First-principles data

Compound & Case & Functional & Remark & Result \\
\hline
single Cl-for-O substitution in an amorphous oxide with cation composition In:Ga:Zn = 1:2:1 & O site, original bond lengths 1.86 Å (Ga), 2.06 Å (In), 2.16 Å (In), Fermi energy at the CBM, relative to ½Cl2 and ½O2 & HISS & a learned potential made the glass; not checked against measurements; one site in one model; may include the glass's own relaxation & defect formation energy, q = +1 2.45 eV \\
single Ru adatom on Ru(0001) with O preadsorbed at 11.8 × 10¹⁴ atoms/cm² & 1.02 nm² surface supercell & optB88-vdW//rev-vdW-DF2 & the same calculation in rev-vdW-DF2 missed its lab check on clean surfaces & formation energy relative to Ru(s) 1.93 eV; E_ads − E_ads(clean surface), positive if weaker 0.68 eV \\